Simulation summary

1. α-quartz silicon dioxide, Vac(Si)–Sn(Si), charge 0, atom: O with 2 O at 1.44 to 1.48 Å, part of the defect: PBEsol ΔSCF on r2SCAN geometries (remark: such values missed their lab check; less sure, as charge may have moved towards the hole) O 1s core-electron binding energy shift (ΔCEBE) relative to the pristine lattice 3.55 eV
2. amorphous Al2O3/amorphous InGaZnO4 heterostructure, O atom (bonded to 3 Al at 1.78 to 1.82 Å; 2.9 Å from the defect's centre; 1.5 Å into the amorphous Al2O3 from the interface) at an O vacancy with added N (charge 0; spin moment 1 μB; 0.6 Å into the amorphous InGaZnO4 from the interface) in a stack: PBEsol ΔSCF on HSE06 geometries (remark: atoms' shifts narrowly missed their lab check; one small model of the interface; the mean of any spin-split line) defect-induced shift in the O 1s binding energy of the same atom -0.11 eV
3. low-density a-InGaZnO4 model with ρ = 5.24 g·cm⁻³, O atom (neighbours Ga at 1.90 Å (which has 4 O), Ga at 1.90 Å (5 O), Zn at 2.03 Å (5 O), Zn at 2.23 Å (4 O); 3.82 Å from the defect) at an O vacancy holding two H (charge 0; as two H on metals; the missing O was bonded to 2 In and 2 Zn; nearest metals In at 1.9 Å, In at 2.2 Å, Zn at 2.3 Å, Zn at 2.3 Å and Ga at 3.4 Å): HSE06 ΔSCF on r2SCAN geometries (remark: not checked against measurements; a learned potential made the glass) O 1s core-level shift (CLS) from the mean O binding energy in the pristine film 0.44 eV
4. clean (-111)-oriented monoclinic HfO2 surface, O atom (bonded to 2 H, and to Hf of the surface; donating an H bond to O) of intact adsorbed H2O, surface coverage 0.76 nm⁻²: PBEsol ΔSCF on r2SCAN+rVV10 geometries (remark: not checked against measurements; at best metastable, as a reacted form is lower) XPS chemical shift of O 1s vs. O bonded to 2 H in H2O(g) -1.73 eV